trigonal Ir₂InO₆ (P3̄1m) was studied in SevenNet-l3i5 (machine-learned potential), where its cell volume per atom equals 12.1 Å^3/atom.